Calculated properties

Rh3Al16 (Ccce) | r2SCAN | volume 16.4 Å³ per atom
RbP15 (P-1) | r2SCAN+rVV10 | volume 23.7 Å³ per atom
RhPdCu (Pmmn) | r2SCAN | volume 13.5 Å³ per atom
Pt15CuZn4 (P4/mmm) | r2SCAN | volume 14.7 Å³ per atom
Cr3FeRh12 (P4/mmm) | r2SCAN | volume 13.5 Å³ per atom
Co5Ga4Ge (P4/mmm) | r2SCAN | volume 11.7 Å³ per atom
CaAcAlS4 (P21/m) | r2SCAN | volume 24.4 Å³ per atom
Y2Pd3Au3 (R32) | r2SCAN | volume 19.1 Å³ per atom
ScZn2In (P4/mmm) | r2SCAN | volume 18.3 Å³ per atom
V7Cr (I4/mmm) | r2SCAN | volume 13.0 Å³ per atom
V2O3F3 (P1) | r2SCAN+U | volume 12.3 Å³ per atom
KCu2OsBr8 (P-1) | r2SCAN+U+rVV10 | volume 29.0 Å³ per atom
Ba2As2TeO9 (P-1) | r2SCAN | volume 16.6 Å³ per atom
Tl2CdRuO6 (R3) | r2SCAN | volume 13.1 Å³ per atom
Ca3Cu4Zn4 (Immm) | r2SCAN | volume 19.1 Å³ per atom
Rb3Sr2NpTe6 (C2/m) | r2SCAN+rVV10 | volume 39.9 Å³ per atom